Computed values

- cubic Li3 Ta1 Te4 (P-43m), temperature: 300: r2SCAN lattice thermal conductivity in its best direction at 300 K by the Boltzmann equation in r2SCAN 1.04 W/(m K), mean lattice thermal conductivity with one isotope of each element at 300 K by the Boltzmann equation in r2SCAN 1.04 W/(m K), share of the heat-carrying phonons' scattering that is by four-phonon collisions in r2SCAN at 300 K 46 %, free path beyond which half of the heat is carried at 300 K by the Boltzmann equation in r2SCAN 46.5 nm, lattice thermal conductivity along a at 300 K by the Boltzmann equation in r2SCAN 1.04 W/(m K), lattice thermal conductivity along b at 300 K by the Boltzmann equation in r2SCAN 1.04 W/(m K)